{"compound": "Ti2Os(103) surface", "space_group": "I4/mmm, No. 139", "method": "DFT-PBE", "WF [eV]": 4.52}
{"compound": "Zr11Te8", "space_group": "C2/m, No. 12", "method": "r2SCAN+rVV10", "B [GPa]": 50, "G [GPa]": 29, "E [GPa]": 73}
{"compound": "TlInCl2", "space_group": "Fm-3m", "method": "r2SCAN+rVV10", "ρ [g/cc]": 5.98, "E_hull (compound itself excluded from the hull) [meV/atom]": 50, "cohesive energy per atom [eV per atom]": 2.99}
{"compound": "CsAs4O6I", "space_group": "P6/mmm, No. 191", "method": "r2SCAN+rVV10", "heat of formation [eV per atom]": -1.42}
{"compound": "InP subjected to +0.6% strain with Zn impurities at a density of 4×10¹³ cm⁻³", "method": "VASP (r2SCAN)", "E_bind [meV]": 38.0, "rms radial extent [nm]": 2.64}
{"compound": "Ca3PF3", "space_group": "Pm-3m, No. 221", "method": "DFT-HSE06", "computed smallest valence-to-conduction band separation at the same k-point [eV]": 3.42}
{"compound": "HfIr3B4", "space_group": "P6_3/m, No. 176", "method": "DFT-PBEsol", "heat of formation [eV per atom]": -0.56}
{"compound": "tetragonal tin monophosphide(110) surface", "method": "r2SCAN+rVV10", "WF [eV]": 4.31}
{"compound": "H–Si–O–Si(O)–H dimers", "method": "Quantum ESPRESSO (PBE, equivalent core)", "O 1s binding energy shift [eV]": -0.47, "Si 2p chemical shift for the right-hand atom [eV]": 1.67}
{"compound": "TaMoO2(PO4)2", "space_group": "P4/n, No. 85", "method": "DFT-r2SCAN", "remark": "the magnetic order is undecided", "site magnetic moment (max.) [Bohr magnetons]": 0.42, "net magnetization [T]": 0.07, "energy of the lowest non-ferromagnetic order relative to the ferromagnetic state [meV per magnetic atom]": 0.0}
{"compound": "cesium tetrabromopalladate(II) (Cs2PdBr4)", "space_group": "P4/mmm, No. 123", "system": "H_i", "method": "r2SCAN+rVV10, against HSE06's band edges", "Hi donor level below the CBM [eV]": 1.36, "EA − EV [eV]": 2.75, "deepest defect level measured from the nearest band edge [eV]": 1.36}
{"compound": "RhCuSn", "space_group": "P6_3/mmc, No. 194", "method": "DFT-r2SCAN", "ρ [g/cc]": 10.42, "E_hull (compound itself excluded from the hull) [meV/atom]": 153, "cohesive energy per atom [eV per atom]": 4.37, "DOS at the Fermi level [per eV per atom]": 0.36}